Computed values

Formula; Space group; Theory; Hole mass along the b-axis [m₀]; c-axis hole mass mh,c [m₀]; Effective mass of holes in the a direction [m₀]
Rb2O2; Immm; DFT-r2SCAN; 2.2; 3.2; 4.1